Simulation summary

Q: What does r2SCAN meta-GGA give for Ti on Hf's site next to interstitial N in monoclinic HfO2 in P21/c (charge +3, C1 symmetry, atom: the defect's N, with 3 O, 1 Ti and 2 Hf as neighbours) (remark: the structure may be metastable in r2SCAN)?
A: The ωE (stiffest axis, all other atoms clamped) is 876 cm⁻¹, the single-atom vibrational frequency along the axis of intermediate stiffness with all other atoms frozen is 722 cm⁻¹ and the Einstein wavenumber along the softest principal axis (all other atoms fixed) is 654 cm⁻¹.

Q: What does r2SCAN meta-GGA give for the carbon-fluorine pair (C_Si–F_O) in α-quartz silicon dioxide (charge -1, C1 symmetry, atom: the defect's C, with 3 O and 1 Si as neighbours)?
A: The ωE (stiffest axis, all other atoms clamped) is 907 cm⁻¹, the single-atom vibrational frequency along the axis of intermediate stiffness with all other atoms frozen is 849 cm⁻¹ and the Einstein wavenumber along the softest principal axis (all other atoms fixed) is 694 cm⁻¹.

Q: What does r2SCAN meta-GGA give for N on C's site next to N on C's site in 4H-SiC in P63mc (4H polytype, charge 0, Cs symmetry, atom: the defect's N with the shorter distance to its nearest Si, with 3 Si as neighbours)?
A: The ωE (stiffest axis, all other atoms clamped) is 723 cm⁻¹, the single-atom vibrational frequency along the axis of intermediate stiffness with all other atoms frozen is 701 cm⁻¹ and the Einstein wavenumber along the softest principal axis (all other atoms fixed) is 436 cm⁻¹.

Task: estimate the r2SCAN meta-GGA result for the carbon-nitrogen pair (C_Si–N_Si) in elemental silicon (Si) (charge -1, C3v symmetry, atom: the defect's N, with 3 Si as neighbours).
Answer: ωE (stiffest axis, all other atoms clamped) 622 cm⁻¹, single-atom vibrational frequency along the axis of intermediate stiffness with all other atoms frozen 617 cm⁻¹ and Einstein wavenumber along the softest principal axis (all other atoms fixed) 336 cm⁻¹